Simulation summary

Ba2CaCdSr (P4/mmm, #123) was studied in r²SCAN+SOC, where its formation energy equals -0.01 eV/atom.
NiPt2 (I4/mmm) was studied in r2SCAN meta-GGA, where its density of states within about 0.2 eV of the Fermi level equals 0.781 states/eV per atom, its mean Fermi velocity equals 5.228 10⁵ m/s, its spin polarisation near the Fermi level equals -51.84 % and its largest spin moment on one atom equals 1.074 μB.